DFT results

compound & symmetry & system & theory & vacuum work function [eV] \\
\hline
cubic ScAuZnIn intermetallic & F-43m & (110) face, 9.4-Å-thick slab & optB88-vdW & 4.44 \\
trigonal Ni2CuAl2 intermetallic & P3m1 & (11-20) face, 7.9-Å-thick slab & TM & 4.68 \\